## TaTiNi$_{2}$Ge$_{4}$ (space group P4mm, tetragonal), under 10 GPa pressure
HSE06 results
cell volume per atom: 13.8 Å³/atom